Calculated properties

We ran transition-state theory on RPBE//r2SCAN+rVV10 on the reaction O-Fe(C5H5)* + O3 → O-Fe(C5H5O3)* (oxidant's insertion; following O-H* + FeCp2 → O-Fe(C5H5)* + CpH; the grafted Fe is bonded to one O and one OH of the surface) on α-cristobalite SiO₂(101) with 4.9 Q3 silanols (single Si-OH) per nm² (in-plane supercell area 1.63 nm²) (remark: not checked against measurements; a barrierless path may exist; one determinant describes ozone poorly) and found that its log10 of the rate of crossing the barrier in s⁻¹ (from the gas at 1 Torr, per free site, 100 °C) is -2.1, its log10 of the rate of crossing the barrier in s⁻¹ (from the gas at 1 Torr, per free site, 200 °C) is -1.6, its log10 of the rate of crossing the barrier in s⁻¹ (from the gas at 1 Torr, per free site, 300 °C) is -1.2, its log10 of the rate of crossing the barrier in s⁻¹ (from the gas at 1 Torr, per free site, 400 °C) is -0.9, its log10 of the rate constant of crossing the barrier in s⁻¹ (from an intermediate, 100 °C) is 5.8 and its log10 of the rate constant of crossing the barrier in s⁻¹ (from an intermediate, 200 °C) is 7.1.

When the etch step (*Si)Ge(OH)3 + H2O(g) → *SiH + Ge(OH)4(g) (H2O breaking the last Ge-Si back bond; once the site has reacted with 2 H2O) on hydrogen-passivated Si₀.₅Ge₀.₅(100)-2×1 surface with a single H bonded to every dimer atom (four-coordinate Ge site, Ge-O = 1.78/1.79/1.80 Å and Ge-Si = 2.39 Å in the initial state, 2.39 Å bond dissociates, 1.22 nm² periodic cell) is calculated with transition-state theory on HSE06-D3(BJ)//r2SCAN+rVV10 with a CCSD(T) cluster correction (remark: r2SCAN+rVV10 missed its lab check on barriers; a lower path may exist; one random arrangement of the alloy), the log10 of the rate of crossing the barrier in s⁻¹ (from the gas at 1 Torr, per free site, 25 °C) is -28.0, the log10 of the rate of crossing the barrier in s⁻¹ (from the gas at 1 Torr, per free site, 250 °C) is -15.2, the log10 of the rate of crossing the barrier in s⁻¹ (from the gas at 1 Torr, per free site, 600 °C) is -8.3, the log10 of the rate constant of crossing the barrier in s⁻¹ (from the adsorbed state, 25 °C) is -24.0, the log10 of the rate constant of crossing the barrier in s⁻¹ (from the adsorbed state, 250 °C) is -8.7 and the log10 of the rate constant of crossing the barrier in s⁻¹ (from the adsorbed state, 600 °C) is -0.6.

When the etch step (*Si)3SiH + NF2(g) → (*Si)3Si• + NHF2(g) (NF2• taking H) on Si(111) with a single hydrogen atom chemisorbed on each first-layer silicon atom (A_cell = 1.15 nm²) is calculated with transition-state theory on r2SCAN+rVV10 (remark: this method missed its lab check on barriers; semilocal DFT tends to lower or remove radicals' barriers), the log10 of the rate of crossing the barrier in s⁻¹ (from the gas at 1 Torr, per free site, 25 °C) is -2.7, the log10 of the rate of crossing the barrier in s⁻¹ (from the gas at 1 Torr, per free site, 250 °C) is -0.4, the log10 of the rate of crossing the barrier in s⁻¹ (from the gas at 1 Torr, per free site, 600 °C) is 1.0 and the log10 of the rate constant of crossing the barrier in s⁻¹ (from the adsorbed state, 25 °C) is 5.9.

We ran transition-state theory on HSE06-D3(BJ)//r2SCAN+rVV10 on the etch step (*Ge)2GeCl2 + HF(g) → (*Ge)GeCl2F + *GeH (HF breaking the Ge-Ge back bond; once the site has reacted with 1 Cl2) on Cl-terminated Ge(100)-(2×1) (one Cl per dimer atom) (A_cell = 1.28 nm²) (remark: r2SCAN+rVV10 missed its lab check on barriers; includes the strain of a crowded layer) and found that its log10 of the rate of crossing the barrier in s⁻¹ (from the gas at 1 Torr, per free site, 25 °C) is -11.0, its log10 of the rate of crossing the barrier in s⁻¹ (from the gas at 1 Torr, per free site, 250 °C) is -4.6, its log10 of the rate of crossing the barrier in s⁻¹ (from the gas at 1 Torr, per free site, 600 °C) is -1.0, its log10 of the rate constant of crossing the barrier in s⁻¹ (from the adsorbed state, 25 °C) is -4.7 and its log10 of the rate constant of crossing the barrier in s⁻¹ (from the adsorbed state, 250 °C) is 3.3.